Within DFT (r2SCAN), CHfNb [Imma] is found to have a crystal density of 10.33 g/cm3, a signed distance to the hull of all other phases (positive above) of 119 meV per atom, an E_coh per atom of 7.42 eV/atom and a DOS(E_F) of 0.73 per eV per atom.